DFT results

With hybrid DFT (HSE06), we obtain for a dangling bond on Si bonded to two C and one O, near the interface between SiO₂ and the underlying 3C-SiC(001) (0.8 Å into the 3C-SiC from interface 1, total charge +1, reaction: Si-H + H in a bond of the channel → bare Si + H2) (remark: one path at one site in one model; the bonds that change differ from those named; an end point may not be fully relaxed; more than one step, with one saddle converged; this method missed its lab check) a barrier for the forward reaction of 1.49 eV and a reverse activation energy of 1.29 eV.
With one-shot HSE06 on r2SCAN+rVV10 orbitals and geometries, we obtain for a free-standing (100) film of 8 cation layers cut from tetragonal (P42/nmc) ZrO2 (indexed on a 3.6 × 3.6 × 5.2 Å cell, with 1 NH3 taken up on each face per 37 Å² cell) (remark: not checked against measurements; it may have no barrier to the lower form; sensitive to the arrangement of H; only metastable; the k-mesh can miss a band edge) an electron affinity (EA) based on the bulk conduction band edge, averaged over the top and bottom surfaces of 1.26 eV.